low-density amorphous structure of InGaZnO4 at 4.75 grams per cubic centimetre, O atom (bonded to 2 In, 1 Ga and 1 Zn; 2.70 Å from the defect) at an O vacancy holding one H (charge -1; as H on metal; the missing O was bonded to 1 In and 2 Ga; nearest metals Ga at 1.6 Å, Ga at 1.8 Å, In at 2.3 Å, Zn at 3.2 Å and Zn at 3.2 Å); DFT-r2SCAN (remark: not checked against measurements; a learned potential made the glass; metals trap two of the electrons, and in HSE06 such forms are almost never as stable as charge +1; without the cell's charged background, about 0.2 eV higher per unit of positive charge; with the core hole its sign may differ); initial-state O 1s binding-energy shift (relative to its element's mean in the defect-free film) -0.17 eV; initial-state O 1s binding-energy shift (relative to the same atom without the defect) -0.31 eV